Simulation summary

1. GePbC$_2$ in P3m1, no. 156: DFT (r2SCAN) N(E) within ~0.2 eV of E$_F$ 0.242 states/eV per atom, Fermi-surface average of v$_F$ 5.362 10⁵ m/s
2. MoSiC$_2$ in P3m1, no. 156, biaxially strained by -1.5% in the (0001) plane: DFT (r2SCAN) N(E) within ~0.2 eV of E$_F$ 0.419 states/eV per atom, E$_{strained}$ − E$_{unstrained}$ 7.003 meV/atom, average of the two in-plane principal stresses (tension taken as positive) -6.599 GPa
3. Ga4As3Bi in Pmm2, +0.75% biaxial strain in the (001) plane: DFT-PBEsol N(E) within ~0.2 eV of E$_F$ 0.019 states/eV per atom, E$_{strained}$ − E$_{unstrained}$ 0.705 meV/atom, average of the two in-plane principal stresses (tension taken as positive) 0.695 GPa
4. SnWSe$_4$ in P2/m, no. 10: LDA (VWN) N(E) within ~0.2 eV of E$_F$ 0.390 states/eV per atom